rev-vdW-DF2 predicts that the Se_Te^× defect in trigonal HfSeTe (P3m1, no. 156) (27-atom cell) has a mean density of states in a window of roughly ±0.4 eV centred on EF of 0.214 states/eV per atom.

DFT-LDA gives a neutral Al vacancy (site 2 of 2) in dhcp Al (P63/mmc) (48-atom cell) (remark: doubtful) a mean density of states in a window of roughly ±0.4 eV centred on EF of 0.433 states/eV per atom.

GGA-PBEsol predicts that the V_Si^× defect in monoclinic SiGe7 (Cm, no. 8) (32-atom cell) has a mean density of states in a window of roughly ±0.4 eV centred on EF of 0.150 states/eV per atom.

LAK gives the C_O defect (6-fold site) in tetragonal YBa2Cu3O6 (16.7% C) a mean density of states in a window of roughly ±0.4 eV centred on EF of 0.324 states/eV per atom.

GFN1-xTB (tight binding) predicts that monoclinic Si3GeC2 (Pm, no. 6) has a mean density of states in a window of roughly ±0.4 eV centred on EF of 0.065 states/eV per atom, an isotropic shear modulus μ (Hill approximation) of 74.26 GPa, an E_VRH of 187.8 GPa, a highest zone-center phonon frequency of the computed cell of 586.4 cm⁻¹ and an enthalpy of mixing ΔH_mix from the Pm end members SiGe and SiC of 68.21 meV/atom.

r2SCAN meta-GGA predicts that orthorhombic MnCoP (Pnma, no. 62) has a mean density of states in a window of roughly ±0.4 eV centred on EF of 0.311 states/eV per atom, a degree of spin polarisation around EF of -27.25 % and a largest on-site spin moment of 2.967 μ_B.

r2SCAN meta-GGA gives a neutral Si vacancy (site 6 of 6) in Pt5Ni3Ge2Si6 (Pm) (32-atom cell) a mean density of states in a window of roughly ±0.4 eV centred on EF of 0.251 states/eV per atom.

r2SCAN meta-GGA predicts that Cl substituting for O (next to 4 Ni) in AuNiO2 (P-4m2) (25% Cl) has a mean density of states in a window of roughly ±0.4 eV centred on EF of 0.434 states/eV per atom, a degree of spin polarisation around EF of -18.86 %, a net μ_spin per cell of 2.639 μ_B and a largest on-site spin moment of 1.140 μ_B.

PW91 predicts that a two-dimensional structure of HfPtSe3Te (remark: doubtful) has a mean density of states in a window of roughly ±0.4 eV centred on EF of 0.177 states/eV per atom.

GGA-PBE gives a neutral Si-on-Ge antisite in Si4GeC3 (P-43m) (32-atom cell) a mean density of states in a window of roughly ±0.4 eV centred on EF of 0.101 states/eV per atom.

GGA-PBE gives the Hf_Na defect in tetragonal NaAlGe (P4/nmm, no. 129) (12.5% Hf) a mean density of states in a window of roughly ±0.4 eV centred on EF of 0.320 states/eV per atom.

GGA-PBEsol predicts that Hf4Co7Ge6 (Im-3m) has a mean density of states in a window of roughly ±0.4 eV centred on EF of 0.477 states/eV per atom.